Calculations on AgMg₃Ca₄Sr₄ [P1] (at 4 GPa) with DFT (PBEsol) (remark: doubtful: the cells may differ in a second way, such as a distortion that only some of them made, so their differences needn't come from the stated change) yield a V/N of 31.3 Å³ per atom. With HSE06 hybrid DFT, we obtain for Sn₅STe₄ [C2/m] (remark: doubtful: the gap is so narrow that the bands may be crossed or inverted) a calculated energy band gap of 0.14 eV. Calculations on CdMnOS [Pmmn] (spins up-up-down-down) with HSE06 hybrid DFT yield a max. atomic spin moment m_s of 4.277 Bohr magnetons. Calculations on CrSO₄ [C2/c] with DFT (PBEsol) yield an average nearest-neighbor distance at the 4-coordinate Cr site of 1.991 Å.